First-principles data

α-lead(II) oxide / r2SCAN+rVV10 / layer exfoliation energy 22.4 meV Å⁻²
InAsSe₃ (Pmn2₁, no. 31), orbitals: As In Se / r2SCAN+rVV10 / layer exfoliation energy 17.8 meV Å⁻² / monolayer VBM As(s) fraction 0.00 % / relative As-p weight at the valence band edge of the isolated layer 0.00 % / monolayer VBM In(s) fraction 0.00 % / relative In-p weight at the valence band edge of the isolated layer 0.00 % / monolayer VBM Se(s) fraction 0.00 %
SnGeS₃ (P2₁/m, no. 11) / rev-vdW-DF2 / layer exfoliation energy 19.0 meV Å⁻²
GaSn₃S₇ (R-3, no. 148) / r2SCAN+rVV10 / layer exfoliation energy 17.7 meV Å⁻² / isolated-layer ionization energy IE (work function if metallic) 5.58 eV / total magnetic moment per area of an isolated single layer 0 μB per nm² / theoretical difference between the minimum direct gap and the fundamental band gap of the freestanding monolayer 0.24 eV / theoretical band gap shift of the free-standing single layer relative to the bulk 0.25 eV